Computed values

Within rev-vdW-DF2//r²SCAN+rVV10, the reaction BH3(g) → BH2* + H* (dissociative adsorption; BH2 goes to the C atom and H to the Si atom) at an atom of a step's edge and the lower terrace's nearest (bare Si and bare C) on otherwise H-covered 4H-SiC(000-1) with bilayer steps (2.62 nm² cell) (remark: not checked against measurements) is found to have a reaction energy from separated reactants to product of -3.74 eV. The reaction AsH3(g) + Cl* → AsH2* + HCl(g) (exchange with a surface group; the two bonds swap partners) at a surface Ge atom next to Si on Cl-covered Si(001)-2×1 (2.36 nm² cell) was studied in HSE06-D3(BJ)//r²SCAN+rVV10 with a ωB97M-V cluster correction (remark: not checked against measurements), where its E(pre-reaction complex) − E(surface) − E(gas-phase reactant) equals -0.18 eV, its final-state energy with the by-product desorbed, referenced to the isolated reactants equals -0.07 eV and its ΔE_rxn from separated reactants to products still adsorbed on the surface equals 0.09 eV.